Computed values

Calculations on Ag3Sn (Pm-3m) with PBEsol yield a compression modulus of 101 GPa.
With HSE06@PBE, we obtain for Rb2WO4 (Fd-3m) a theoretical band-gap energy of 5.96 eV.
Calculations on AlB5P6 (Cm) with HSE06@PBE yield a theoretical lowest direct band-gap energy E_dir of 2.211 eV.
With PBEsol, we obtain for K2SnGeBr6 (Pm) (remark: doubtful) a harmonic mean of the directional hole effective masses of 0.506 m₀.